DFT results

* Ni in place of one Si atom 0.4 Å below the Sc-terminated ScSi(010) surface, axes c < a < b: rev-vdW-DF2 (remark: this method missed its lab check on pure metals; reference state: run without spin, though it may be magnetic) segregation energy (from the like site 5.4 Å deep, negative if this site is favored) -0.21 eV
* ZnInGaO4 (R3m), Au on Ga's site, ordered model, neutral, 1e20 defects/cm³, 300 K, relaxation-time approximation: PBEsol (partly with r2SCAN force constants) + T-matrix and Boltzmann transport (remark: the same calculation in r2SCAN missed its lab check; the real, disordered material conducts heat much less well) phonon frequency (below which 50% of the heat is carried) 1.3 THz, phonon mean free path (below which 50% of the heat is carried) 210 nm
* NH2/H-terminated Si(100)-(2×1) (one of each per dimer, all NH2 on the same side of the dimer row), aniline adsorbed, 1.18 nm² supercell: transition-state theory on ωB97M-V//r2SCAN+rVV10 (remark: not checked against measurements) Arrhenius activation energy of molecular desorption (250 °C) 0.57 eV, log10 of the rate constant of molecular desorption in s⁻¹ (150 °C) 10.0, log10 of the rate constant of molecular desorption in s⁻¹ (250 °C) 11.4, log10 of the rate constant of molecular desorption in s⁻¹ (350 °C) 12.2, log10 of the rate constant of molecular desorption in s⁻¹ (450 °C) 12.8
* gas-phase reaction GeH3(NEt2) → GeH3 + NEt2: r2SCAN-D4//PBE0-D3(BJ) (remark: not checked against measurements) bond dissociation enthalpy at 298 K 259.7 kJ/mol
* reaction TaH3Cp2* + H* → TaH3(Cp)* + CpH* on Si-terminated TaSi2(10-12): optB88-vdW//rev-vdW-DF2 (remark: the same calculation in rev-vdW-DF2 missed its lab check; a lower path, on which other bonds change too, may exist; only an estimate, as no saddle converged; further bonds break past the saddle) activation barrier from the separately adsorbed reactants 1.65 eV
* amorphous InGaZnO_x (In/Ga/Zn molar ratio 5/1/3), O atom (bonded to 1 In, 1 Ga and 1 Zn; to 2 In, 1 Ga and 1 Zn without the defect; 2.85 Å from the defect) at an O vacancy (charge +2; the missing O was bonded to 3 In; nearest metals In at 2.1 Å, In at 2.4 Å, In at 2.5 Å, Ga at 3.1 Å and Zn at 3.5 Å): r2SCAN meta-GGA (remark: not checked against measurements; a learned potential made the glass; without the cell's charged background, about 0.2 eV higher per unit of positive charge; with the core hole its sign may differ) initial-state O 1s binding-energy shift (relative to its element's mean in the defect-free film) 0.44 eV, initial-state O 1s binding-energy shift (relative to the same atom without the defect) 0.42 eV
* reaction NO* → N* + O* on Mo/N-terminated β-Mo2N(001): optB88-vdW//rev-vdW-DF2 (remark: the same calculation in rev-vdW-DF2 missed its lab check) activation barrier from the adsorbed reactant 0.28 eV
* gas-phase dissociative electron attachment e⁻ + GeHMe3 → GeMe3 + H⁻: ωB97M-V//ωB97X-D3(BJ) (remark: not checked against measurements) thermochemical threshold energy at 0 K 2.85 eV
* rutile TiO2 with 2 Sc for Ti and 1 O vacancy in 8 formula units, lowest arrangement found, (001) film at -2% biaxial strain, space group Imm2, the ideal rutile cell's axes a ≤ b, single domain at 0 K and fixed strain: DFT-LDA (remark: the same calculation in r2SCAN+rVV10 missed its lab check; undoped rutile TiO2 comes out much too soft) permittivity between fields of ±1 MV/cm (normal to the film) 41.0, polarization induced by 1 MV/cm (normal to the film) 3.54 μC/cm², energy density stored at 1 MV/cm (normal to the film) 1.76 J/cm³
* gaseous Rh(CO)3, name: tricarbonylrhodium: binary-encounter-Bethe (BEB) theory on Hartree-Fock orbitals with an ωB97M-V threshold (remark: not checked against measurements; Hartree-Fock's electronic state may differ from DFT's) peak total electron-impact ionization cross section 12.8 Å², electron energy at the peak of the ionization cross section 92 eV
* cubic diamond (C), Cu_C defect, charge -2, spin 1/2, about Cs symmetry, nucleus: C with 4 C at 1.53 to 1.55 Å, 3.97 Å from the atom with the most spin: HSE06 hybrid DFT isotropic ¹³C hyperfine coupling a 21.1 MHz, axial ¹³C hyperfine coupling b (A∥ = a + 2b) 2.46 MHz, net spin on the atom (in its Voronoi cell) 0.019 electrons, net s spin on the atom (in its PAW sphere) 0.003 electrons, net p spin on the atom (in its PAW sphere) 0.012 electrons
* In_6 on single-layer MoS2, without surface reaction: rev-vdW-DF2 (remark: the same calculation in r2SCAN+rVV10 missed its lab check; a larger cell may hold a lower, longer shape) energy of the heaped or upright form less the flat-lying form 0.02 eV
* elementary step CH2CNCH2* + * → CH2CN* + CH2* on Si-terminated NiSi2(111): harmonic transition-state theory on r2SCAN+rVV10//rev-vdW-DF2 (remark: the same calculation in rev-vdW-DF2 missed its lab check on barriers) log10 of the forward rate constant in s⁻¹ (200 °C) 4.0, log10 of the forward rate constant in s⁻¹ (300 °C) 5.8, log10 of the forward rate constant in s⁻¹ (400 °C) 7.1, log10 of the backward rate constant in s⁻¹ (300 °C, per site at unit coverages) 5.0
* rutile-phase TiO2, (100) film at +2% biaxial strain, space group Pnn2, the ideal rutile cell's axes, single domain at 0 K and fixed strain: DFT (PBEsol) (remark: the same calculation in r2SCAN+rVV10 missed its lab check; functionals disagree on how polar it is; the cell is polar, so this may be a frozen ferroelectric's response; undoped rutile TiO2 comes out much too soft) permittivity between fields of ±1 MV/cm (normal to the film) 172, polarization induced by 1 MV/cm (normal to the film) 15.13 μC/cm², energy density stored at 1 MV/cm (normal to the film) 8.21 J/cm³
* isolated neutral Cl–Lu diatomic system, ΔE = E_pair − ΣE_atom, lowest electronic state identified: scalar-relativistic Hartree-Fock (remark: not checked against measurements) interaction energy (0.7 Å apart) 529.1 eV, interaction energy (0.8 Å apart) 328.8 eV, interaction energy (0.9 Å apart) 207.5 eV, interaction energy (1 Å apart) 132.4 eV, interaction energy (1.1 Å apart) 87.22 eV, interaction energy (1.2 Å apart) 59.01 eV
* CuScGe (P-62m), r2SCAN-relaxed structure: r2SCAN + Boltzmann transport with a constant mean free path (remark: this method missed its lab check; the mean Hall coefficient's sign depends on the scattering that is assumed; the bands' parts of the mean Hall coefficient nearly cancel, so unequal scattering could change even its sign; so anisotropic that a polycrystal's value can lie far from the mean) ordinary weak-field Hall coefficient at 295 K (negative if electron-like) (field along a) -17.6 ×10⁻¹⁰ m³/C, ordinary weak-field Hall coefficient at 295 K (negative if electron-like) (field along c) 31.7 ×10⁻¹⁰ m³/C, ordinary weak-field Hall coefficient at 295 K (negative if electron-like) (averaged over directions) -1.14 ×10⁻¹⁰ m³/C